Computed values

## cubic Mo31 Sr1 (Fm-3m)
r²SCAN+D3(BJ)-ATM results
density of states within about 0.4 eV of the Fermi level: 0.571 states/eV per atom

## tetragonal Bi2 Ca1 O6 (P4₂/mnm), neutral Hᵢ, 36-atom supercell, referenced to the pure elements
GGA-PBEsol results
formation energy: -1.80 eV

## trigonal Mo2 Se6 Ti1 (P3m1), neutral Va(Se) (site 3 of 6), 36-site supercell
HSE06 hybrid DFT results
density of states within about 0.4 eV of the Fermi level: 0.130 states/eV per atom

## orthorhombic C1 Si1 Ti3(001) surface (Pnma), 5.9 Å thick film
GGA-PBEsol results
density of states within about 0.2 eV of the Fermi level: 1.065 states/eV per atom